formula	symmetry	system	method	result
rhombohedral Ta2VN3	R32	-	r²SCAN	calculated density 12.47 g/cm^3; average nearest-neighbor distance 2.166 angstrom; unit cell dimension a 4.992 angstrom; c 8.415 angstrom; mean nearest-neighbour (NN) distance of tantalum for a coordination number of 6 2.175 angstrom; mean nearest-neighbour (NN) distance of vanadium for a coordination number of 6 2.179 angstrom
trigonal Cd5ZnSe2Te4	P3m1	neutral Cd on the Zn site, 48-atom supercell, elemental reference states	GGA-PBEsol	E_f -0.02 eV
Pd2InAl	-	(110) slab, ~9 Å thick, outermost Al replaced by Hf	LDA	WF 4.42 eV
orthorhombic In2AlP3	Cmc2_1	(110) surface, film 8.0 angstroms in thickness	LDA	calculated band gap Eg 1.70 eV